Simulation summary

Calculations on ScGe2SbS5 (space group P3m1, no. 156) with rev-vdW-DF2 yield a density of 4.080 g/cm³, a mean nearest-neighbour (NN) spacing of 2.628 Å, a cell parameter a of 3.808 Å, a c lattice constant of 15.31 Å and a d_avg (S site to first-shell neighbours) of 2.705 Å.
Calculations on Ta2HfC3 (space group Immm, no. 71) with PBEsol yield a V/N of 11.4 Å3/atom.
With r2SCAN, we obtain for KF (space group Fm-3m) (+2.4% biaxial strain in the (111) plane) a computed direct band gap of 6.420 eV. As measured, unstrained KF (rock-salt, Fm-3m) has a band gap of 11.0 eV (approximate).
Calculations on Fe2Co3Pt3 (space group P-4m2, no. 115) (+1.6% (001) biaxial strain) with EAM (force field) yield a V/N of 12.4 Å3/atom.
With PBE0@PBE, we obtain for Cs2RbBiF6 (space group Fm-3m) (+1.6% biaxial strain in the (001) plane) a computed direct band gap of 7.032 eV.
Calculations on cadmium metastannate (CdSnO3) (space group C2/m, no. 12) (+1% (010) biaxial strain) with PBEsol yield a strain energy per atom of 1.470 meV per atom and an average in-plane normal stress (+ tensile, − compressive) of 1.941 GPa.
Calculations on titanium monoarsenide (TiAs) (space group P6_3/mmc, no. 194) (-1% [1-100] uniaxial strain) with LDA+SOC yield a density of states N(E) averaged over approximately E_F ± 0.2 eV of 0.469 states/eV per atom.
Calculations on T′-Pr2CuO4 (space group I4/mmm) (+1% biaxial strain in the (001) plane, other dimensions held) with PBE yield a net magnetic moment μ of 0.50 Bohr magnetons per atom.
With PBE+D3(BJ), we obtain for TaPtS4 (space group P2/m, no. 10) (pressure: 2 GPa) a V/N of 18.3 Å3/atom.
With PBE+D3(BJ), we obtain for WReS4 (space group Pm, no. 6) a V/N of 17.8 Å3/atom.
With WC, we obtain for Ni2PCl (space group P-4m2, no. 115) (remark: without LO-TO splitting) a top zone-centre optical mode of 502 cm-1.
Calculations on Sr2Hf2SiCl5 (space group Immm, no. 71) (+0.5% (010) biaxial strain) with MACE-MPA-0 (machine-learned potential) yield a V/N of 24.6 Å3/atom.